Within r²SCAN and r²SCAN+rVV10, Ca4MgTe5 [R-3m] is found to have a static dielectric constant of 13.
BaLaAgSe2S [Cmcm] (at 600 K) was studied in r²SCAN+rVV10, where its frequency below which heat is carried (50%) equals 37 cm-1 and its frequency below which heat is carried (90%) equals 107 cm-1.
SnNbO4 [Cm] was studied in DFT (r2SCAN) (remark: signs depend on the cell's orientation), where its piezoelectric stress coefficient (e11) equals -0.05 C/m², its piezoelectric stress coefficient (e12) equals 1.46 C/m², its piezoelectric stress coefficient (e13) equals 1.78 C/m², its piezoelectric stress coefficient (e15) equals -0.07 C/m², its piezoelectric stress coefficient (e24) equals 0.88 C/m² and its piezoelectric stress coefficient (e26) equals 0.37 C/m².
thallium(III) phosphate (TlPO4) [Cmcm] was studied in DFT (r2SCAN), where its strongest infrared line equals 910 cm-1, its strongest infrared line's intensity equals 1601 km/mol, its total infrared intensity equals 5113 km/mol and its highest polar longitudinal frequency equals 1139 cm-1.
BaLa2(Te3O8)(TeO3)2 [C2/c] was studied in DFT (r2SCAN), where its strongest infrared line equals 652 cm-1, its strongest infrared line's intensity equals 2046 km/mol, its total infrared intensity equals 16171 km/mol and its highest polar longitudinal frequency equals 815 cm-1.
Within DFT (r2SCAN), ordered Ba0.5Sr0.5TiO3 [I4mm] is found to have a mean electronic permittivity of 5.50, a mean polar phonon of 78 meV and a mean phonon of 39 meV. In experiments on Ba0.5Sr0.5TiO3 (alloy, Pm-3m), the electronic permittivity is 5.37 (298 K, square of refractive index, film deposited at 0% OMR, refractive index squared).
Within DFT (r2SCAN), Ba2Nb5O9 [P4/mmm] is found to have a superconducting temperature at other mu star (0.10) of 0.00 K and a superconducting temperature at other mu star (0.16) of 0.00 K.
Within r²SCAN with spin–orbit coupling, p-type carriers in lithium tetrahydroborate (LiBH4) [Pnma] is found to have a Seebeck coefficient at 600 K (doping 1e+18 per cm³) of 813 μV/K, a Seebeck coefficient at 600 K (doping 1e+19 per cm³) of 615 μV/K, a Seebeck coefficient at 600 K (doping 1e+20 per cm³) of 419 μV/K and a Seebeck coefficient at 600 K (doping 1e+21 per cm³) of 238 μV/K.
VMoO5 [P4/n] was studied in r²SCAN+U+rVV10, where its mean linear thermal expansion (100 K) equals 12.4 ppm/K, its mean linear thermal expansion (200 K) equals 18.4 ppm/K and its mean linear thermal expansion (300 K) equals 20.0 ppm/K.
CoGaV3Se8 [R3m] was studied in DFT (r2SCAN) (remark: without LO-TO splitting), where its highest zone-center phonon equals 338 cm-1.
Within r²SCAN+rVV10, Janus SnSeS (300 K) is found to have a median free path (heat carriers) of 55 nm, a median speed (heat carriers) of 2.7 km/s and a median lifetime (heat carriers) of 18 ps.
Within DFT (r2SCAN), Ta3B2 [P4/mbm] (600 K) is found to have a median free path (heat carriers) of 130 nm, a median speed (heat carriers) of 2.3 km/s and a median lifetime (heat carriers) of 56 ps.
Electrons in La2Ag2Ti3O10 [I4/mmm] was studied in r²SCAN with spin–orbit coupling, where its Seebeck coefficient at 300 K (doping 1e+18 per cm³) equals -470 μV/K, its Seebeck coefficient at 300 K (doping 1e+19 per cm³) equals -272 μV/K, its Seebeck coefficient at 300 K (doping 1e+20 per cm³) equals -84 μV/K and its Seebeck coefficient at 300 K (doping 1e+21 per cm³) equals -41 μV/K.
Within DFT (r2SCAN), La3MgNi8 [R3m] is found to have a highest phonon energy of 31 meV.
P-type carriers in Pd5GaP [P4/mmm] was studied in r²SCAN with spin–orbit coupling (remark: The undoped crystal's own electrons and holes change the coefficient by 10 μV/K or more up to 10²⁰ per cm³ at 300 K, up to 10²¹ at 600 K and up to 10²¹ at 900 K, and the second set's often at heavier doping and lower temperature too. Those values, of which some even have their sign reversed, hang on the overlap, and on giving electrons and holes the same relaxation time. r2SCAN can close a real gap), where its Seebeck coefficient at 900 K (doping 1e+18 per cm³) equals -5 μV/K, its Seebeck coefficient at 900 K (doping 1e+19 per cm³) equals -5 μV/K, its Seebeck coefficient at 900 K (doping 1e+20 per cm³) equals -4 μV/K and its Seebeck coefficient at 900 K (doping 1e+21 per cm³) equals 6 μV/K.
ordered CdSe0.25S0.75 [Pmn21] was studied in r²SCAN with spin–orbit coupling, where its undoped Seebeck coefficient (a, 900 K) equals -624 μV/K, its undoped Seebeck coefficient (b, 900 K) equals -635 μV/K and its undoped Seebeck coefficient (c, 900 K) equals -665 μV/K.
Sr2RhF7 [P21/c] was studied in DFT (r2SCAN), where its isochoric specific heat at 298 K equals 0.520 J/(g K).
Sc2MgIr4In [P4/mmm] was studied in PBEsol with spin–orbit coupling, where its resistivity at 300 K equals 8 μΩ cm.
Ba6ZnRu2O12 [C2/m] (300 K) was studied in DFT (r2SCAN), where its lattice thermal conductivity within one 100 nm grain (a) equals 2.5 W/(m K), its lattice thermal conductivity within one 100 nm grain (b) equals 2.9 W/(m K) and its lattice thermal conductivity within one 100 nm grain (c) equals 2.3 W/(m K).
Within r²SCAN with spin–orbit coupling, YAsS [Pnma] (remark: The undoped crystal's own electrons and holes change the coefficient by 10 μV/K or more up to 10¹⁹ per cm³ at 300 K, up to 10¹⁹ at 600 K and up to 10²⁰ at 900 K, and the second set's often at heavier doping and lower temperature too. Those values, of which some even have their sign reversed, hang on the gap, and on giving electrons and holes the same relaxation time. r2SCAN usually makes a gap too narrow. HSE06 gives these bands a gap of 0.09 eV) is found to have a undoped Seebeck coefficient (c, 300 K) of 9 μV/K, a undoped Seebeck coefficient (c, 600 K) of -41 μV/K and a undoped Seebeck coefficient (c, 900 K) of -61 μV/K.
Within HSE06 with spin–orbit coupling, p-type carriers in Ag2BiScSe4 [P2/m] is found to have a Seebeck coefficient at 600 K (doping 1e+18 per cm³) of 458 μV/K, a Seebeck coefficient at 600 K (doping 1e+19 per cm³) of 270 μV/K, a Seebeck coefficient at 600 K (doping 1e+20 per cm³) of 148 μV/K and a Seebeck coefficient at 600 K (doping 1e+21 per cm³) of 72 μV/K.
V3Se4 [C2/m] was studied in DFT (r2SCAN), where its mean phonon frequency equals 181 cm-1, its Debye temperature of the mean phonon frequency equals 348 K, its widest phonon gap equals 0 cm-1, its zero point energy equals 33.7 meV/atom and its isochoric specific heat at 298 K equals 0.347 J/(g K).
lanthanum gadolinium oxide (LaGdO3) [Pnma] was studied in hybrid DFT (HSE06), where its electronic permittivity equals 4.09, its refractive index equals 2.02, its birefringence equals 0.061, its reflectance below the gap equals 0.114 and its electronic polarisability equals 9.56 Å³ per formula unit.
Within DFT (r2SCAN), NdTm3S6 [P21/m] is found to have an isochoric specific heat at 298 K of 0.273 J/(g K).